Calculated properties

With PET-OMat-S (machine-learned potential), we obtain for Br4 I2 Nb1 Tl2 [I4/mmm] a mean atomic volume of 37 Å³/atom.